Calculated properties

Within PW91, Mg2CdZn2O5 (R3m) is found to have an electron effective mass of 0.20 mₑ.